{"formula": "tetragonal PbNi2V2O8", "sg": "I4_1cd", "case": "temperature: 300", "xc": "Boltzmann equation in r²SCAN+U", "mean phonon Γ/ω (r2SCAN+U, 300 K) [%]": 2.2, "off-diagonal share of the phonon thermal conductivity at 300 K (Hubbard-corrected r2SCAN) [%]": 22}
{"formula": "monoclinic Nd2(XeF2)5(AsF6)6", "sg": "C2/m", "xc": "r²SCAN+rVV10", "bulk modulus B [GPa]": 17}
{"formula": "tetragonal Ca2HBr2F", "sg": "P-4m2", "xc": "the Bethe-Salpeter equation (on r²SCAN's bands)", "lowest singlet exciton binding energy from the Bethe–Salpeter equation [eV]": 0.770, "E(first bright exciton) − E(S_1) [meV]": 0.000, "E(first non-dark singlet) − E(S_1) [meV]": 0.000, "total oscillator strength of the lowest bright exciton [per nm³]": 3.73, "polarization-maximized oscillator strength of the lowest bright excitonic transition [per nm³]": 11.2, "singlet–triplet energy gap ΔE_ST [meV]": 469.8}
{"formula": "cubic Ba4Zn4Sn18Ge", "sg": "I-43m", "case": "temperature: 300", "xc": "Boltzmann equation in r²SCAN", "mean phonon Γ/ω at 300 K (r2SCAN BTE) [%]": 1.82}
{"formula": "BaSr2Pt3H12", "sg": "C2/c", "xc": "r²SCAN+rVV10", "volume per atom [Å3/atom]": 12.6}
{"formula": "tetragonal Sr3LaSi8", "sg": "P-4m2", "case": "spin-orbit: if heavy", "xc": "anisotropic Eliashberg theory in r²SCAN", "anisotropic Migdal–Eliashberg critical temperature T_c (r²SCAN, SOC-corrected where applicable) [K]": 0.5}
{"formula": "tetragonal Ag3AuIn2Ga2Te8", "sg": "P-4", "xc": "r²SCAN+rVV10", "mass density [g/cc]": 6.28, "energy above the convex hull of competing phases [meV/atom]": 16}
{"formula": "orthorhombic Ta3Re2B2 (0 6 1) surface", "sg": "Cmmm", "xc": "r²SCAN", "E_surf [J/m2]": 3.41}
{"formula": "trigonal KZnGa3P4", "sg": "P3m1", "xc": "r²SCAN", "total magnetic moment per atom [Bohr magnetons per atom]": 0.00}
{"formula": "ZrV3O8", "sg": "Pc", "xc": "r²SCAN+U", "formation energy from the elements [eV atom⁻¹]": -2.80}
{"formula": "monoclinic Zr3TiTa16N24", "sg": "C2/m", "xc": "r²SCAN", "total magnetic moment per atom [Bohr magnetons per atom]": 0.00}
{"formula": "Ti2Nb2W3Si4N13", "sg": "P3m1", "case": "wavelength: 555, thickness: 200", "xc": "PBEsol", "smallest eigenvalue of the plasma frequency tensor [eV]": 0.00, "plasma frequency anisotropy ω_p,mid/ω_p,max along the principal axes": 1, "width of the transparency window above the lowest plasmon [eV]": 0.00, "power reflection coefficient at 555 nm [%]": 17, "−Re(ε)/Im(ε) at a wavelength of 555 nm": 0.00, "CIELAB L*": 50}